Calculated properties

Formula	Space group	Method	Interband ε2 at 0.5 eV	Interband ε2 at 0.75 eV	Interband ε2 at 1 eV	Interband ε2 at 1.25 eV	Interband ε2 at 1.5 eV	Interband ε2 at 2 eV
ScTiCuZn	F-43m	r²SCAN	63	36	29	18	15	8.5
Pt₄IrRh₃	I4/mmm	r²SCAN	124	70	53	43	38	25